Computed values

r2SCAN+rVV10 on rev-vdW-DF2 geometries run on bare Ag(111), ordered monolayer of the alkyne C14H26 (R-C≡CH → RCC* + ½ H2, R = dodecyl), 4.63 molecules per nm², 1 per cell (remark: not checked against measurements) finished: energy of reaction per attached molecule starting from the unfunctionalised substrate and the gas (negative if downhill) = -1.20 eV, φ (uncoated substrate) = 4.53 eV
optB88-vdW on rev-vdW-DF2 geometries run on clean Ni(111) single-crystal surface, ordered monolayer of the carboxylic acid C7H5F9O2 (R-COOH → RCOO* + ½ H2, R = 1H,1H,2H,2H-perfluorohexyl), 2.75 molecules per nm², 1 per cell (remark: not checked against measurements) finished: energy of reaction per attached molecule starting from the unfunctionalised substrate and the gas (negative if downhill) = -1.52 eV
r2SCAN+rVV10 on rev-vdW-DF2 geometries run on rutile SnO2, clean (110) surface, ordered monolayer of the phosphonic acid C11H25O3P (R-PO(OH)2 → RPO3H* + H*, R = undecyl, H* on a surface anion), 3.11 molecules per nm², 2 per cell (remark: not checked against measurements; sensitive to the slab's thickness; a proton has passed between the heads, so the equation gives their average form) finished: energy of reaction per attached molecule starting from the unfunctionalised substrate and the gas (negative if downhill) = -4.53 eV
optB88-vdW on rev-vdW-DF2 geometries run on clean Al(111) single-crystal surface, ordered monolayer of the thiol C11H22S (R-SH → RS* + ½ H2, R = undec-10-enyl), 3.63 molecules per nm², 1 per cell (remark: not checked against measurements; a thicker slab binds a little more weakly) finished: energy of reaction per attached molecule starting from the unfunctionalised substrate and the gas (negative if downhill) = -2.42 eV